At the DFT (r2SCAN) level, Sc3Cu2Ag [P4/mmm] shows a shear modulus of 40.9 GPa, a Young's modulus of 107 GPa, a Poisson ratio of 0.31, a density of 5.71 g/cm³, a hydrostatic bulk modulus of 93.4 GPa and a universal anisotropy index of 0.28.